DFT results

G0W0@r2SCAN (with r2SCAN's spin-orbit coupling added) run on MgZn2Se3 [Cc] finished: computed minimum direct band gap (G0W0+SOC) = 3.14 eV, smallest vertical gap minus band gap by single-shot GW including spin-orbit effects = 0.00 eV